Within PBEsol (partly with r2SCAN force constants) + T-matrix and Boltzmann transport, the Ge_Si defect in 3C-carborundum (space group F4̄3m) (neutral charge state, defect density 1×10²⁰ cm⁻³) (remark: the same calculation in r2SCAN missed its lab check) is found to have a mean phonon-defect scattering rate (2 THz) of 0.24 ns⁻¹, a mean phonon-defect scattering rate (3 THz) of 1.7 ns⁻¹, a mean phonon-defect scattering rate (4 THz) of 9.5 ns⁻¹, a mean phonon-defect scattering rate (6 THz) of 210 ns⁻¹, a mean phonon-defect scattering rate (8 THz) of 89 ns⁻¹ and a mean phonon-defect scattering rate (12 THz) of 50 ns⁻¹.
The Moᵢ defect in diamond (carbon) (neutral charge state, defect density 1×10²⁰ cm⁻³) was studied in r2SCAN + T-matrix and Boltzmann transport (remark: this method missed its lab check), where its mean phonon-defect scattering rate (4 THz) equals 5.4 ns⁻¹, its mean phonon-defect scattering rate (6 THz) equals 110 ns⁻¹, its mean phonon-defect scattering rate (8 THz) equals 680 ns⁻¹, its mean phonon-defect scattering rate (12 THz) equals 100 ns⁻¹, its mean phonon-defect scattering rate (16 THz) equals 180 ns⁻¹ and its mean phonon-defect scattering rate (24 THz) equals 170 ns⁻¹.
Within r2SCAN + T-matrix and Boltzmann transport, the C_Al defect in wurtzite aluminium nitride (space group P6₃mc) (1E20 defects/cc, defect charge +1, free-carrier scattering off) (remark: this method missed its lab check on dopants that give free carriers; the defect's scattering is probably a little low) is found to have a mean phonon-defect scattering rate (2 THz) of 0.076 ns⁻¹, a mean phonon-defect scattering rate (3 THz) of 0.47 ns⁻¹, a mean phonon-defect scattering rate (4 THz) of 1.9 ns⁻¹, a mean phonon-defect scattering rate (6 THz) of 14 ns⁻¹, a mean phonon-defect scattering rate (8 THz) of 68 ns⁻¹ and a mean phonon-defect scattering rate (12 THz) of 130 ns⁻¹.